r²SCAN gives CaAl2Si2-type BaCd2As2(10-11) (thickness t = 10.4 Å) an electron affinity of 3.91 eV.
LDA gives the (001) surface of LiF (Fm-3m) (17.6 Å film) an electron affinity of 0.86 eV. In experiments on LiF (Fm-3m), the electron affinity is 1 eV (nanostructure, 15 nm nanocrystalline film on Si(001), not epitaxial, (e).
GGA-PBE predicts that HfTiO4(010) (P21212, No. 18) (thickness t = 10.2 Å) has an electron affinity of 3.86 eV.
GGA-PBEsol predicts that In2PSb(11-20) (R3m, No. 160) (thickness t = 4.4 Å) has an electron affinity of 3.64 eV.
GGA-PBEsol gives β-NaFeO2-type ZnGeN2(010) (thickness t = 6.4 Å) an electron affinity of 4.38 eV.
HSE06@PBE predicts that a 2D form of Ga2SeS (P63mc, No. 186) (number of layers: 2) (remark: doubtful) has an electron affinity of 3.35 eV.
HSE gives a 2D form of InTe (P63/mmc, No. 194) (number of layers: 3) an electron affinity of 3.88 eV.
LDA gives NaCl-type KI(001) (thickness t = 17.5 Å) an electron affinity of 1.92 eV. Measurements on KI (Fm-3m) find an electron affinity of 1.1 eV.
PBE+D3 predicts that a 2D form of Bi2Sb2SeTe5 (Cm, No. 8) (number of layers: 2) (remark: doubtful) has an electron affinity of 4.28 eV.
MS2 gives a sheet of Al5GaSe6 (remark: doubtful) an electron affinity of 3.65 eV.
revTPSS gives the (100) surface of CsCNS (Pnma) (4.0 Å film) an electron affinity of 1.32 eV.
GGA-PBEsol gives a sheet of CdCl2 an electron affinity of 3.97 eV.
PBE0@PBE gives Cd2SeTe(100) (Pmn21, No. 31) (thickness t = 6.7 Å) an electron affinity of 3.35 eV.
GGA-PBEsol gives the (110) surface of CdHgTe2 (Pmc21) (8.0 Å film) an electron affinity of 4.11 eV.
r2SCAN+rVV10 gives a 2D form of skippenite (Bi2Se2Te) (1L) an electron affinity of 4.67 eV.
HSE03 gives β-ThCl4(110) (thickness t = 17.9 Å) an electron affinity of 3.94 eV.